First-principles data

formula & case & method & remark & log10 of the equilibrium fractional coverage by the intact molecule, ignoring reactions (250 °C) \\
\hline
amorphous Si3N4 with 4.3 NH2 and 4.3 NH per nm² & tetrakis(ethylmethylamido)hafnium adsorbed, 2.33 nm² cell, gas at 10 Pa & transition-state theory on HSE06-D3(BJ)//r2SCAN+rVV10 & not checked against measurements; one patch of a glass that a learned potential made; the slab has a lower form & -5.2 \\
a-SiO₂ with an OH site density of 4.1 sites/nm² & (benzene)(1,3-cyclohexadiene)ruthenium adsorbed on a full inhibitor layer of (dimethylamino)trimethylsilane (bound by SiMe3(NMe2) + H* → SiC3H9* + C2H7N; 2.8 per nm²), 1.45 nm² cell, gas at 10 Pa & transition-state theory on ωB97M-V//r2SCAN+rVV10 & not checked against measurements; one patch of a glass that a learned potential made; the slab has a lower form; with estimated vibrations & -7.4 \\
bare (110) face of tungsten & (cyclopentadienyl)tris(dimethylamido)hafnium adsorbed on a full inhibitor layer of 1,3-dimethylimidazol-2-ylidene (bound by IMe → C5H7N2* + ½ H2; 3.4 per nm²), 1.48 nm² cell, gas at 10 Pa & transition-state theory on r2SCAN+rVV10 & not checked against measurements; with estimated vibrations & -8.1 \\
bare (0001) face of ruthenium & tetrakis(dimethylamido)hafnium adsorbed on a full inhibitor layer of pyridine (bound by pyridine → pyridine*; 2.5 per nm²), less one molecule per cell,, 1.57 nm² cell, gas at 10 Pa & transition-state theory on r2SCAN+rVV10 & not checked against measurements; with estimated vibrations & -3.7 \\